Formula; Symmetry; Case; Functional; Result
RuNbP; Pnma; (101) surface plane; r2SCAN; E_surf 2.59 J m-2
Ni4Mn; Cmmm; -; r2SCAN; bulk elastic modulus 195 GPa